Computed values

| compound | case | theory | remark | result |
|---|---|---|---|---|
| MoCp(CO)3 adsorbed on Mo(110) | - | rev-vdW-DF2 | - | net Bader charge of the adsorbate -2.78 e; adsorption-induced work function shift Δφ for a surface area of 1.75 nm² per adsorbate -0.46 eV; highest harmonic wavenumber of the adsorbate 3160 cm-1 |
| SnMe4 adsorbed on hydroxylated α-Al2O3(0001), with 15.3 bridging OH per nm² | adsorbed as the whole molecule, 0.73 per square nanometre | r2SCAN+rVV10 | - | net Bader charge of the adsorbate 0.00 e; E_vac(after adsorption) − E_vac(before adsorption) 0.02 eV |
| HfCp2Cl2 adsorbed on dried amorphous SiO2, with strained, exposed Si and 1.4 free OH per nm² | coverage 0.69 per nm², intact | r2SCAN+rVV10 | one small patch, and a learned potential made the glass; the surface is metastable, as it has a lower form | net Bader charge of the adsorbate 0.03 e; E_vac(after adsorption) − E_vac(before adsorption) -1.49 eV |
| SiFI adsorbed on the (010) surface of NiSi with mixed Ni/Si termination (lattice parameters b < a < c) | - | rev-vdW-DF2 | some starts fell apart, so it may be short-lived | net Bader charge of the adsorbate -0.19 e; adsorption-induced work function shift Δφ for a surface area of 1.16 nm² per adsorbate 0.03 eV; highest harmonic wavenumber of the adsorbate 824 cm-1 |
| NHN adsorbed on Ru(10-15) | - | rev-vdW-DF2 | - | net Bader charge of the adsorbate -0.93 e; adsorption-induced work function shift Δφ for a surface area of 1.35 nm² per adsorbate -0.22 eV; highest harmonic wavenumber of the adsorbate 3309 cm-1 |
| atomic C on O-precovered Ir(111) (3.9 O/nm²) | periodic surface cell of 1.03 square nanometres | rev-vdW-DF2 | - | net Bader charge of the adsorbate -0.45 e; adsorption-induced work function change 0.04 eV; highest harmonic wavenumber of the adsorbate 605 cm-1 |
| SF6 on Si(100)-(2×1) where every dimer carries one OH on one atom and one H on the other, the OH always on the same side of the row | adsorbed as the whole molecule, 0.85 per square nanometre | r2SCAN+rVV10 | at best metastable, as a reacted form is lower in r2SCAN+rVV10 | net Bader charge of the adsorbate -0.03 e; E_vac(after adsorption) − E_vac(before adsorption) 0.00 eV |
| tBuCOOH adsorbed on TiN(111), with a full layer of O in the places of the next N | coverage 1.08 per nm², intact | r2SCAN+rVV10 | an idealized termination; at best metastable, as a reacted form is lower in r2SCAN+rVV10; a bond of the surface opens | net Bader charge of the adsorbate 0.10 e; work function change upon adsorption -2.22 eV |